DFT results

- VS₂ (No. 64), isolated sheet, N = 4 layers: mBEEF (remark: doubtful) E_vac − E_CBM 5.99 eV
- GaGeTe₃ (No. 162): LDA density of states within about 0.4 eV of the Fermi energy 0.317 states/eV per atom, polycrystalline shear modulus in the Voigt-Reuss-Hill approximation 14.91 GPa, E_Hill 38.18 GPa, C11 82.09 GPa, C12 29.63 GPa, C13 11.81 GPa
- Ta₃Mo (No. 139): r2SCAN cell length a 4.617 Å, c-axis lattice parameter 13.00 Å
- SrAg₂Te₂ (No. 15), (1 1 0) face, 9.7 Å thin film: SevenNet-0 (machine-learned potential) E_surf 0.28 J/m^2
- Sr₂CuO₂Br (No. 166), Te_Br, 1 out of 4: r2SCAN+D3(BJ)-ATM net spin magnetic moment per cell 1 μ_B, largest atomic spin magnetic moment 0.234 μ_B
- ThSe2Cl2 (C2/m), sheet, 2 layers: rVV10 E_vac − E_CBM 4.73 eV
- InGa4As3Sb2 (R3m), Pb substituting for Ga (next to 3 As and 1 Sb), 1 in 12: PBEsol (remark: doubtful: it relaxed to a cell whose proportions differ from the given one's by over 8%) substitutional energy 1.05 eV
- Li₇TaO₆ (No. 146), Mn_Li (site 1 of 3), 1 out of 14: r2SCAN calculated largest spacing between adjacent energy levels near the Fermi level 2.112 eV, calculated energy gap between occupied and unoccupied states 0.000 eV
- CaLa₂Ag₆ (No. 191), (10-10) face, 14.3 Å thin film: r2SCAN work function Φ 3.42 eV
- BaIn₂Te₄ (No. 125), (1 0 1) face, 13.6 Å thin film: LDA calculated direct band gap 1.022 eV
- Ga7AlTe4Se4 (P3m1): HISS calculated largest spacing between adjacent energy levels near the Fermi level 1.188 eV, calculated energy gap between occupied and unoccupied states 1.188 eV
- LiCl (P42/mnm), (101) surface, 10.1 Å film: HSE06 E_vac − E_CBM 1.42 eV
- SrPtAuSn₂ (No. 129), (1 0 0) face, 4.7 Å thin film: r2SCAN E_surf 0.71 J/m^2
- Nb₂Pd (No. 140): PBEsol average volume per atom 17.0 Å^3/atom
- Cs₂NaTiBr₆ (No. 225), (1 1 0) face, 7.7 Å thin film: HSE06 largest atomic spin magnetic moment 0.906 μ_B
- Ru2Si (Pnma), Ni substituting for Si, 1 in 8: HSE06 substitutional energy 2.81 eV
- Cd₃Hg₂Se₂Te₃ (No. 8): Stillinger-Weber (force field) B0 46 GPa
- Ag₃GeS₄ (No. 31): PBEsol B0 67 GPa
- La4CSe3 (P2/c), neutral La vacancy (next to 2 C and 4 Se), 32-atom cell: r2SCAN mean outward NN displacement Δr around the defect 0.101 Å, maximum atomic displacement in the host lattice 0.339 Å
- V₂HfMoO₈ (No. 35): PBEsol polycrystalline longitudinal sound velocity 7.685 km s⁻¹, transverse elastic wave velocity in the polycrystal 4.055 km s⁻¹, elastic-constant Debye temperature TD 613.3 K
- Hf₄O (No. 15), Ta_Hf (14-fold site), 1 out of 24: PBEsol substitutional energy 0.80 eV
- TiPd₉Al₂ (No. 123), neutral V_Ti, 48 atoms per supercell, pure elements as reference: PET-OMAD-S (machine-learned potential) E_f 4.18 eV
- LiLa₂FeO₆ (No. 148): HLE17 (remark: not the ground state) largest atomic spin magnetic moment 2.684 μ_B
- Ag₈Ge (No. 12): GFN1-xTB (tight binding) average volume per atom 18.6 Å^3/atom